Computed values

CuPd₃Fe in Cmcm, #63 was studied in HISS, where its electronic density of states near the Fermi level (within about 0.2 eV) equals 0.238 states/eV per atom, its DOS spin polarization near E_F equals -22.88 % and its largest on-site spin moment equals 3.631 μ_B. Mg3La4Ge in P4/mmm was studied in DFT (r2SCAN), where its unit-cell parameter a equals 3.994 angstrom, its c-axis lattice parameter equals 15.14 angstrom, its theoretical density equals 4.820 g/cc, its mean distance to the closest neighbouring atom equals 3.308 angstrom and its shortest interatomic distance equals 3.056 angstrom. A neutral O vacancy (site 2 of 2) in Mg2ScTaO6 in R3 (40-atom cell, from the pure elements) was studied in DFT (PBEsol), where its formation energy equals 6.52 eV. A neutral interstitial O atom in ordered Mg₀.₇₅Zn₀.₂₅Ga in P-1, #2 (32-atom host supercell, chemical potentials taken from the elemental phases) was studied in SevenNet-l3i5 (machine-learned potential), where its formation energy equals -3.65 eV. Se replacing O (site 3 of 3) in Mo₂ZrO₈ in C2/m, #12 (substitution level 1/48) was studied in HISS, where its calculated largest eigenvalue gap in the neighborhood of the Fermi level equals 3.005 eV and its calculated HOMO-LUMO energy gap ΔE_HL equals 3.005 eV. A thin (100)-oriented layer of SrS₃ (approx. thickness 13 Å, Te instead of the outermost S) was studied in DFT (PBEsol), where its ionisation energy equals 5.22 eV. A neutral N vacancy in GaY₃N in Cmcm, #63 (30-atom host supercell, chemical potentials taken from the elemental phases) was studied in DFT (PBEsol), where its formation energy equals 4.02 eV. Within DFT (PBEsol), the Hg₂Cd₃S₂Te₃ (010) surface in Cm, #8 (t_film = 4.4 Å) is found to have a CBM depth below vacuum of 3.77 eV.